Computed values

1. In6Ga6S6Te5Se (space group P31m): HSE06 (remark: doubtful: it includes the strain energy of another functional's geometry) energy of mixing from InGaSSe and InGaSTe in the P-6m2 structure -0.153 meV/atom